{"compound": "Sr2Mg2GeSi", "space_group": "P4mm", "method": "r2SCAN meta-GGA", "calculated energy gap [eV]": 0.00}
{"compound": "Rb2Cu3NiF12", "space_group": "R-3m", "method": "HSE06 hybrid DFT", "calculated energy gap [eV]": 0.00}
{"compound": "Ba3SrMg2Te2O12", "space_group": "R3m", "method": "HSE06 hybrid DFT", "calculated energy gap [eV]": 4.05}
{"compound": "C8H18N2S", "space_group": "P-1", "method": "HSE06 hybrid DFT", "calculated energy gap [eV]": 3.89}
{"compound": "C6H12Cl6N8O2P6", "space_group": "P-1", "method": "HSE06 hybrid DFT", "calculated energy gap [eV]": 5.52}
{"compound": "Bi2NiTcO6", "space_group": "P21/c", "method": "HSE06 hybrid DFT", "calculated energy gap [eV]": 2.19}
{"compound": "Mg2ZnTe3", "space_group": "Cc", "method": "GW (G0W0@r2SCAN)", "calculated energy gap [eV]": 3.53}
{"compound": "GdY7O12", "space_group": "I212121", "method": "HSE06 hybrid DFT", "calculated energy gap [eV]": 5.51}